Compound & Symmetry & System & Method & Remark & Result & experiment \\
\hline
Ni₅PdIn₂ & I4/mmm & - & HSE06 & doubtful & volume 13.6 Å³ per atom & - \\
WC & P4/nmm & - & RPA@r2SCAN & - & formation energy 0.22 eV per atom & WC (P-6m2): formation enthalpy = -37.7 kJ/mol (298 K) \\
Sc₉Al₃N₂ & P-3m1 & at 8 GPa & HSE06 & doubtful: the average over energy may be far from the value at the Fermi level itself, and can even change the other way & density of states within about 0.4 eV of the Fermi level 0.604 states/eV per atom & - \\
Ir₈Ni & I4/mmm & -1.5% uniaxial strain along [100] & PBEsol & - & volume 13.6 Å³ per atom & - \\
Na₄Y₂ScInS₈ & C2/m & - & r2SCAN-L & doubtful: it includes the strain energy of another functional's geometry & formation energy -1.79 eV per atom & - \\
MnNiV₂O₇ & C2 & -4.5% uniaxial strain along [001], other dimensions held & r²SCAN & not the ground state; doubtful & energy relative to the unstrained cell 16.20 meV/atom & - \\
Sn₂SiGe₂ & R3m & - & SevenNet-0 (machine-learned potential) & - & shear modulus (Hill average) 11.32 GPa; Young's modulus (Hill average) 31.30 GPa; elastic constant C11 57.75 GPa; elastic constant C12 36.86 GPa; elastic constant C13 36.32 GPa; elastic constant C33 65.46 GPa & - \\
Ga₄S₄SeTe & C2/m & - & LDA & - & density of states within about 0.2 eV of the Fermi level 0.429 states/eV per atom & - \\
Tl₄CdHgTe₄ & P2/m & - & PBEsol & doubtful & extinction coefficient at 589 nm 2.409 & - \\
CaSbTe₃ & R-3 & - & r2SCAN+D3(BJ) & - & hole mass (harmonic mean over directions) 0.357 m_e & - \\
Zr₃Nb₃Ir₂ & Pmm2 & +2.25% shear strain between [100] and [001] & r2SCAN+rVV10+SOC & - & density of states within about 0.2 eV of the Fermi level 0.794 states/eV per atom & - \\
Fe₃Pt₂Ni₃ & P-4m2 & - & r²SCAN & - & lattice constant a 3.675 Å; lattice constant c 7.393 Å; density 12.20 g/cm³; mean distance to the nearest neighbour 2.582 Å & - \\
Nb₄SiC₅ & R3m & - & r2SCAN+rVV10 & - & formation energy 0.36 eV per atom & - \\
Cu₂ZnHfS₄ & Pmn2₁ & - & r²SCAN & - & hole mass (harmonic mean over directions) 1.027 m_e & - \\
Mg₄CdSnS₆ & P2/m & on the lattice of Mg4CdZnS6 & PBEsol & - & electron effective mass 0.31 electron masses & - \\
Sn₆GeSi₃ & R3m & -1.5% biaxial strain in the (0001) plane & r²SCAN & doubtful: the k-mesh, or the interpolation on it, may be too coarse & density of states within about 0.2 eV of the Fermi level 0.120 states/eV per atom & - \\